Computed values

Gd₂Ir₃Si (R3̄m), hydrogen in an interstitial position (Hᵢ) by DFT-r2SCAN => H binding energy (one added atom) -0.02 eV, effective volume of one added hydrogen atom 4.2 Å3, ΔM_tot of the cell on adding one H atom 0.03 μB
Mg₅InSb₄ (P2/m), hydrogen in an interstitial position (Hᵢ) by DFT-r2SCAN (remark: in a cell of 20 atoms) => H binding energy (one added atom) -0.72 eV, effective volume of one added hydrogen atom 14.5 Å3
Tm₂YCo (Pnma), hydrogen in an interstitial position (Hᵢ) by DFT-r2SCAN (remark: 4f moments left out) => H binding energy (one added atom) 1.00 eV, effective volume of one added hydrogen atom 7.3 Å3, ΔM_tot of the cell on adding one H atom 0.19 μB
PmBO₃ (Pnma), hydrogen in an interstitial position (Hᵢ) by DFT-r2SCAN (remark: 4f moments left out) => H binding energy (one added atom) -2.78 eV, effective volume of one added hydrogen atom 3.6 Å3, ΔM_tot of the cell on adding one H atom 1 μB